Task: estimate the PBEsol+D3 result for In3Ga2NAs4 [Cm, No. 8].
Answer: volume 23 Å³ per atom

Task: estimate the GFN1-xTB (tight binding) result for the indium gallium arsenide InGa6As7 [R3m, No. 160].
Answer: volume 24 Å³ per atom